First-principles data

According to PBEsol, a (100) film of Al<sub>2</sub>CaTe<sub>4</sub> (about 12 Å thick, orientation given in the ordered crystal's axes, with selenium in place of the outermost tellurium) has an ionization potential of 5.67 eV.
According to HSE06, As substituting for Pb in PtPb2 (space group I4/mcm) (1 in 16) (remark: doubtful: it includes the strain energy of another functional's geometry) has a substitution energy of 0.44 eV.
According to vdW-DF-cx, MnRbSe<sub>2</sub> (100) (space group I-4m2) (5.9 Å thick) (remark: doubtful: it includes the strain energy of another functional's geometry) has a surface energy of 0.59 J/m².
At the r2SCAN+D4 level, BiCa<sub>8</sub>SbTe<sub>4</sub>Br<sub>2</sub> (space group C222) shows a mean electron effective mass of 0.35 electron masses.
At the PBEsol+DMFT level, GaCoMn<sub>2</sub> (space group F-43m) shows a largest lasting moment of a d shell in the paramagnet of 3.246 μB and a largest instantaneous moment of a d shell of 3.477 μB.
According to PBEsol, YCa<sub>3</sub> (100) (space group P4/nmm) (9.4 Å thick) has a surface energy of 0.70 J/m².
According to PBEsol, ZnNi<sub>6</sub>Mn (space group P-6m2) has a lattice constant a of 4.976 Å and a lattice constant c of 4.045 Å.
According to r²SCAN, Ga<sub>3</sub>AlRu<sub>4</sub>Mn<sub>4</sub>Nb<sub>4</sub> (space group P-43m) has a density of states within about 0.4 eV of the Fermi level of 0.662 states/eV per atom, a spin polarisation near the Fermi level of -90.43 % and a largest spin moment on one atom of 1.284 μB.
According to r²SCAN, lead substituting for gallium in Ga<sub>2</sub>Te<sub>5</sub> (space group I4/m) (substitution level 1/16) has a lattice constant a of 8.153 Å, a lattice constant c of 6.990 Å, a mean distance from the doped site to its 4 nearest neighbours of 2.996 Å and a change in volume per atom of 1.153 %.
At the PBEsol level, ZnRh<sub>2</sub>La<sub>2</sub> (space group C2/c) shows a volume of 21.2 Å³ per atom.
According to SevenNet-0 (machine-learned potential), the (10-10) surface of LiYbCu2P2 (space group P-3m1) (10.2 Å film) has a surface energy of 1.28 J/m².
At the PBEsol level, zirconium substituting for niobium in a sheet of Sn<sub>3</sub>NbS<sub>8</sub> (substitution level 1/4) shows a work function of 5.71 eV.
At the PBEsol level, NiRu<sub>3</sub>Mo<sub>2</sub> (11-20) (space group P-6m2) (4.1 Å thick) shows a net magnetic moment of 0.00 μB per atom.
At the r²SCAN level, the (101) surface of ZrTa2Al4 (space group I4/mmm) (4.2 Å film) shows a surface energy of 1.98 J/m².
According to N12, a neutral nickel antisite on the indium site in InNi<sub>2</sub>Y (space group P6<sub>3</sub>/mmc) (32-atom supercell, referenced to the pure elements) (remark: doubtful: it includes the strain energy of another functional's geometry) has a formation energy of 1.06 eV.
According to N12-SX, Ba3Sn2O7 (space group I4/mmm) has a computed widest gap near the Fermi level of 3.683 eV and a computed gap between filled and empty levels of 3.683 eV.